baddeleyite-type hafnium oxide, nitrogen-calcium pair (NO–CaHf), charge +1, spin 1, on the O site with 3 Hf at a mean 2.08 Å, about C1 symmetry, nucleus: Ca with 6 O at 2.14 to 2.43 Å and 1 N at 2.37 Å, part of the defect, 2.37 Å from the atom with the most spin; HSE (remark: the isotropic part lacks core polarization); A_iso(⁴³Ca): 0.12 MHz; anisotropic ⁴³Ca hyperfine constant b (A∥ = a + 2b): -0.91 MHz
low-cristobalite SiO2(101) (single-silanol coverage: 4.9 nm⁻²), band of the O-H stretch of OH bonded to Si (one mode per cell) at the reacting site before the step O-SiMe3* + AlMe3 → O-AlMe2* + SiMe4 (earlier: SiMe3(NMe2) binds at O-H and loses NMe2 as HNMe2), 1.6 nm² cell; rev-vdW-DF2 (remark: not checked against measurements); IR intensity per cell from the dynamic dipole normal to the surface: 30 km/mol
Si(100)-(2×1), with one H on each dimer atom, after adding 2.5 HCl per nm², one impact of a neutral 25 eV Ar atom, incident along the normal, on a line that passes 0.89 Å from H 0.8 Å below the top and 0.40 Å from Si 2.1 Å below the top, slab at 0 K; r2SCAN molecular dynamics (remark: not checked against measurements; a longer run might end differently; one trajectory, not a mean); N_broken, slab bonds still broken between remaining atoms after relaxing: 7; number of bonds formed in the slab between the remaining atoms after relaxation: 7